| Formula | Space group | Theory | Remark | E_form [eV atom⁻¹] |
|---|---|---|---|---|
| HfCuKS3 | Cmcm | MS-PBEl | doubtful: it includes the strain energy of another functional's geometry | -1.26 |
| ZnCd2S2Te | Imm2 | r²SCAN | - | -0.72 |
| GaMnSi | I4/mmm | PET-OMat-S (machine-learned potential) | - | -0.26 |
| Y2NiAs2 | P63/mmc | PET-OMat-S (machine-learned potential) | - | -1.26 |